{"compound": "H-covered GaN(10-10) at a coverage of 12.2 H atoms/nm², starting from the clean surface", "system": "reaction H(g) → H(surface), cell area 0.99 nm²", "method": "rev-vdW-DF2//r2SCAN+rVV10", "remark": "not checked against measurements", "ΔEr averaged over coverage from 0 to this value [eV]": -3.29}